formula & space group & system & functional & result \\
\hline
Pb2SSe & P21/m & +2.4% uniaxial strain along [001] & PBE & direction-averaged hole mass m_h (harmonic mean) 0.144 m_0; ΔE vs. the undeformed cell 2.519 meV atom⁻¹; uniaxial normal stress (compression negative) 1.220 GPa \\
GaBN2 & P3m1 & - & GLLB-SC & average electron effective mass 0.47 m_0 \\
Ge2Bi3SbTe8 & - & sheet, -3% biaxial strain in its plane & PBEsol & electron affinity 3.8 eV \\
Li2SrTa2O7 & I4/mmm & - & PBEsol & average electron effective mass 0.41 m_0 \\